First-principles data

We ran r2SCAN+U on barium iron tantalate (space group No. 225) and found that its centroid of the Ba-projected phonon DOS is 116 1/cm, its centroid of the Fe-projected phonon DOS is 226 1/cm, its centroid of the Ta-projected phonon DOS is 180 1/cm and its centroid of the O-projected phonon DOS is 392 1/cm.
We ran r2SCAN on O12Ru2Sr6Ti (space group No. 12) and found that its mean phonon frequency is 295 1/cm, its Θ_D from the first moment of the phonon DOS is 567 K, its largest phonon band gap is 50 1/cm, its zero-point vibrational energy is 55.0 meV/atom and its c_V(298 K) is 0.446 J g⁻¹ K⁻¹.
We ran r2SCAN on AlCo8 (space group No. 139) and found that its centroid of the Co-projected phonon DOS is 209 1/cm and its centroid of the Al-projected phonon DOS is 300 1/cm.
When As2PSb (space group No. 6) is calculated with r2SCAN+rVV10, the mean phonon frequency is 165 1/cm, the Θ_D from the first moment of the phonon DOS is 317 K, the largest phonon band gap is 43 1/cm, the zero-point vibrational energy is 30.7 meV/atom and the c_V(298 K) is 0.308 J g⁻¹ K⁻¹.
When silver hexafluoroantimonate(V) (space group No. 148) is calculated with r2SCAN, the centroid of the Ag-projected phonon DOS is 77 1/cm, the centroid of the Sb-projected phonon DOS is 240 1/cm and the centroid of the F-projected phonon DOS is 304 1/cm.
We ran r2SCAN on Heusler YPd2Pb (space group Fm-3m) and found that its centroid of the Y-projected phonon DOS is 136 1/cm, its centroid of the Pd-projected phonon DOS is 70 1/cm and its centroid of the Pb-projected phonon DOS is 81 1/cm.
When GaNiS2 (space group No. 24) is calculated with r2SCAN, the centroid of the Ni-projected phonon DOS is 150 1/cm, the centroid of the Ga-projected phonon DOS is 174 1/cm and the centroid of the S-projected phonon DOS is 284 1/cm.
We ran r2SCAN on Zr2Pt2AlBi (space group I-42d) and found that its centroid of the Zr-projected phonon DOS is 181 1/cm, its centroid of the Pt-projected phonon DOS is 116 1/cm, its centroid of the Al-projected phonon DOS is 265 1/cm and its centroid of the Bi-projected phonon DOS is 109 1/cm.
When A15 V3Ga (space group Pm-3n) is calculated with r2SCAN, the centroid of the V-projected phonon DOS is 203 1/cm and the centroid of the Ga-projected phonon DOS is 189 1/cm.
We ran r2SCAN on Cd2ZnO3 (space group Imm2) and found that its centroid of the Cd-projected phonon DOS is 119 1/cm, its centroid of the Zn-projected phonon DOS is 177 1/cm and its centroid of the O-projected phonon DOS is 408 1/cm.
When Rb4ZnSb2 (space group R-3m) is calculated with r2SCAN+rVV10, the centroid of the Rb-projected phonon DOS is 61 1/cm, the centroid of the Zn-projected phonon DOS is 131 1/cm and the centroid of the Sb-projected phonon DOS is 82 1/cm.
We ran r2SCAN+rVV10 on As4CdMgSn2 (space group No. 82) and found that its centroid of the Mg-projected phonon DOS is 244 1/cm, its centroid of the Cd-projected phonon DOS is 99 1/cm, its centroid of the Sn-projected phonon DOS is 134 1/cm and its centroid of the As-projected phonon DOS is 165 1/cm.
When MgO6Y2Zr (space group No. 14) is calculated with r2SCAN, the centroid of the Y-projected phonon DOS is 179 1/cm, the centroid of the Mg-projected phonon DOS is 327 1/cm, the centroid of the Zr-projected phonon DOS is 239 1/cm and the centroid of the O-projected phonon DOS is 413 1/cm.
We ran r2SCAN on AlNOZn (space group No. 29) and found that its centroid of the Zn-projected phonon DOS is 176 1/cm, its centroid of the Al-projected phonon DOS is 448 1/cm, its centroid of the O-projected phonon DOS is 502 1/cm and its centroid of the N-projected phonon DOS is 565 1/cm.
We ran r2SCAN on CaGeWO6 (space group P-31c) and found that its centroid of the Ca-projected phonon DOS is 195 1/cm, its centroid of the Ge-projected phonon DOS is 267 1/cm, its centroid of the W-projected phonon DOS is 177 1/cm and its centroid of the O-projected phonon DOS is 475 1/cm.
We ran r2SCAN on hexagonal La2O3 (space group P-3m1) and found that its centroid of the La-projected phonon DOS is 138 1/cm and its centroid of the O-projected phonon DOS is 329 1/cm.
We ran r2SCAN+rVV10 on orthorhombic acetic acid (C2H4O2) and found that its centroid of the C-projected phonon DOS is 855 1/cm, its centroid of the H-projected phonon DOS is 1632 1/cm and its centroid of the O-projected phonon DOS is 493 1/cm.
We ran r2SCAN on Cr4Cu2MgS8 (space group No. 166) and found that its centroid of the Cu-projected phonon DOS is 119 1/cm, its centroid of the Mg-projected phonon DOS is 237 1/cm, its centroid of the Cr-projected phonon DOS is 232 1/cm and its centroid of the S-projected phonon DOS is 271 1/cm.
When CuPSe (space group No. 62) is calculated with r2SCAN, the mean phonon frequency is 195 1/cm, the Θ_D from the first moment of the phonon DOS is 374 K, the largest phonon band gap is 0 1/cm, the zero-point vibrational energy is 36.2 meV/atom and the c_V(298 K) is 0.395 J g⁻¹ K⁻¹.
When ScNiGe (space group Pnma) is calculated with r2SCAN, the centroid of the Sc-projected phonon DOS is 201 1/cm, the centroid of the Ni-projected phonon DOS is 170 1/cm and the centroid of the Ge-projected phonon DOS is 182 1/cm.
When F8MoV2 (space group No. 12) is calculated with r2SCAN+U, the centroid of the V-projected phonon DOS is 282 1/cm, the centroid of the Mo-projected phonon DOS is 224 1/cm and the centroid of the F-projected phonon DOS is 293 1/cm.
We ran r2SCAN on AsCu3SSe3 (space group No. 8) and found that its mean phonon frequency is 155 1/cm, its Θ_D from the first moment of the phonon DOS is 297 K, its largest phonon band gap is 33 1/cm, its zero-point vibrational energy is 28.8 meV/atom and its c_V(298 K) is 0.353 J g⁻¹ K⁻¹.
When Y2V2O7 (space group P-1) is calculated with r2SCAN+U, the centroid of the Y-projected phonon DOS is 185 1/cm, the centroid of the V-projected phonon DOS is 365 1/cm and the centroid of the O-projected phonon DOS is 412 1/cm.
When lutetium nickelate (space group No. 14) is calculated with r2SCAN+U, the centroid of the Lu-projected phonon DOS is 129 1/cm, the centroid of the Ni-projected phonon DOS is 303 1/cm and the centroid of the O-projected phonon DOS is 434 1/cm.
We ran r2SCAN on La3Ir3O11 (space group Pn-3) and found that its centroid of the La-projected phonon DOS is 129 1/cm, its centroid of the Ir-projected phonon DOS is 190 1/cm and its centroid of the O-projected phonon DOS is 430 1/cm.
We ran r2SCAN on As3Be2PSn2 (space group No. 5) and found that its centroid of the Be-projected phonon DOS is 465 1/cm, its centroid of the Sn-projected phonon DOS is 141 1/cm, its centroid of the As-projected phonon DOS is 176 1/cm and its centroid of the P-projected phonon DOS is 291 1/cm.
When Cu2Na2O6Te (space group No. 12) is calculated with r2SCAN, the centroid of the Na-projected phonon DOS is 207 1/cm, the centroid of the Cu-projected phonon DOS is 202 1/cm, the centroid of the Te-projected phonon DOS is 248 1/cm and the centroid of the O-projected phonon DOS is 444 1/cm.
When Li10O9Zn4 (space group No. 137) is calculated with r2SCAN, the centroid of the Li-projected phonon DOS is 461 1/cm, the centroid of the Zn-projected phonon DOS is 183 1/cm and the centroid of the O-projected phonon DOS is 412 1/cm.
We ran r2SCAN+U on MgFeRhO4 (space group P4122) and found that its centroid of the Mg-projected phonon DOS is 337 1/cm, its centroid of the Fe-projected phonon DOS is 237 1/cm, its centroid of the Rh-projected phonon DOS is 252 1/cm and its centroid of the O-projected phonon DOS is 466 1/cm.
We ran r2SCAN on SnB4S7 (space group Pmn21) and found that its centroid of the Sn-projected phonon DOS is 87 1/cm, its centroid of the B-projected phonon DOS is 590 1/cm and its centroid of the S-projected phonon DOS is 309 1/cm.
We ran r2SCAN on raspite (PbWO4) (space group P21/c) and found that its centroid of the Pb-projected phonon DOS is 73 1/cm, its centroid of the W-projected phonon DOS is 189 1/cm and its centroid of the O-projected phonon DOS is 438 1/cm.
We ran r2SCAN+rVV10 on α-tin monoselenide (space group No. 62) and found that its centroid of the Sn-projected phonon DOS is 90 1/cm and its centroid of the Se-projected phonon DOS is 124 1/cm.